Calculated properties

Ta3Al3N8 in P-6
functional: LDA
electron effective mass: 0.82 mₑ